First-principles data

Pb7Cl2F12 (space group P-6) / r²SCAN shifted to the HSE06 gap with spin–orbit coupling / refractive index in the long-wavelength limit 1.96 / electronic contribution to the dielectric constant 3.84 / optical constant n at 589 nm 2.01 / long-wavelength birefringence 0.031 / birefringence at 589 nm 0.036 / constringence 27
Na3Nd(BO3)2 (space group P21/c) / r2SCAN / K0 68 GPa
Ba2Cu3O5 (space group Immm) / r2SCAN / shear modulus of elasticity 50.3 GPa / elastic modulus 131 GPa / transverse contraction ratio 0.30 / mass density 6.56 g/cm^3 / inverse volume compressibility 109 GPa / universal anisotropy index A^U 0.61
AuSnSbTe3 (space group P21/m) / r²SCAN+rVV10 / m*_DOS (electrons) 0.57 m0 / effective density of states at the conduction band edge at 300 K 1.1e+19 cm^-3 / gap to the next-higher conduction band 0.51 eV / valence-band hole effective mass 0.19 m0 / mh* (DOS) 0.92 m0 / Nv at 300 K 2.2e+19 cm^-3
Ca2Zn10Al (space group Pnnm) / r2SCAN / ρ × λ (worst axis) 25.1 ×10⁻¹⁶ Ω m²
Y6MgRu5 (space group Immm) / r2SCAN / imaginary dielectric function ε2 (interband only) at 0.5 eV 72 / imaginary dielectric function ε2 (interband only) at 0.75 eV 50 / imaginary dielectric function ε2 (interband only) at 1 eV 37 / imaginary dielectric function ε2 (interband only) at 1.25 eV 22 / imaginary dielectric function ε2 (interband only) at 1.5 eV 18 / imaginary dielectric function ε2 (interband only) at 2 eV 13
Pd4PtCu (space group P2/m) / r2SCAN / ρ × λ (worst axis) 11.1 ×10⁻¹⁶ Ω m² / current spin polarization -1 %
Ti2W5 (space group R-3m) / r2SCAN / Vzz(Ti) 0.95 ×10²¹ V/m² / EFG asymmetry (Ti) 0.00 / absolute value of eQV_zz/h at the titanium nucleus 5.69 MHz / Ti NQR frequency ν_NQR (highest line) 1.22 MHz
ZrTaIr2 (space group Pmma) / r2SCAN / mean ε2 over 800–2500 nm (interband only, no Drude term) 34
La2Pd4AgSb3 (space group P-4m2) / r2SCAN / Drude plasma energy ħΩ_p 3.50 eV / rms Fermi velocity ⟨v_F²⟩^(1/2) 5.62 ×10⁵ m/s / resistivity–mean free path product (ρλ) 23.5 ×10⁻¹⁶ Ω m² / minimum plasma frequency 2.08 eV / maximum plasma energy ħω_p 4.03 eV / resistivity–mean free path product along the best axis 17.9 ×10⁻¹⁶ Ω m²
Ti(PO4)F (space group C2/c) / r2SCAN / heat of formation -3.0 eV per atom
Ra2ZnN2 (space group I4/mmm) / r2SCAN / minimum zinc–nitrogen bond distance d_min 1.82 angstrom / minimum radium–nitrogen bond distance d_min 2.72 angstrom
glaserite-type K3LuV2O8 / GW (G0W0 from r²SCAN) / calculated minimum direct energy gap 6.12 eV / QP weight at the VBM 0.75 / quasiparticle weight at the conduction band minimum 0.76 / calculated band gap including spin-orbit coupling 5.98 eV / calculated lowest direct bandgap including spin-orbit interaction 6.05 eV
Ho2Ni2Al (space group Immm) / r2SCAN / average Bader volume of Ho 17.0 Å^3 / average Bader volume of Ni 20.6 Å^3 / average Bader volume of Al 15.6 Å^3
MoMnNi2P4 (space group Pmm2) / r2SCAN / total magnetic moment per atom 0.0 Bohr magnetons per atom
La2Pd3Al2 (space group Cmcm) / r2SCAN / wavelength of the dip in reflectivity 480 nm / reflectivity at the dip wavelength 46 %
Ba2PdO3 (space group Immm) / r2SCAN / ∂Eg/∂p -0.6 meV/GPa / calculated dE_g/d ln V 0.06 eV / calculated dE_g^dir/d ln V -1.85 eV / inverse volume compressibility 94.8 GPa
Rb3LaF6 (space group C2/m) / r2SCAN / electron band mass 0.57 m0
Li2CaCeS4 (space group P2/m) / r²SCAN shifted to the HSE06 gap / calculated optical absorption onset relative to Eg 0.37 eV / direct optical absorption onset E_onset at 10 μm⁻¹ 2.91 eV / α at 589 nm (direct transitions only) 0.00 per μm / ideal PCE at 0.5 μm absorber thickness (direct transitions only) 11.6 %
C28H12F4I2N2 (space group P-1) / r²SCAN with spin–orbit coupling / valence-band spin splitting 0.00 meV / VB spin-splitting coefficient α 0.00 eV Å / spin-orbit-induced spin splitting in the conduction band 0.00 meV / spin-splitting coefficient αCB 0.00 eV Å
LiMnH4P4O14 (space group P-1) / r²SCAN+U+rVV10 / O 2p orbital occupancy per atom 5.0 / occupied O 2p band center relative to the valence band maximum -3.45 eV
AuTa2S6 (space group C2/m) / r²SCAN+rVV10 / heat of formation -0.8 eV per atom
Ca3CuGa3Ge2 (space group P-62m) / r2SCAN / Vzz(Ge) -16.7 ×10²¹ V/m² / EFG asymmetry (Ge) 0.00 / absolute value of eQV_zz/h at the germanium nucleus 79.3 MHz / Ge NQR frequency ν_NQR (highest line) 13.2 MHz
type-V clathrate Si (space group P63/mmc) / r2SCAN / K0 82 GPa; vs experimental value: Si (diamond, Fd-3m): bulk modulus = 98 GPa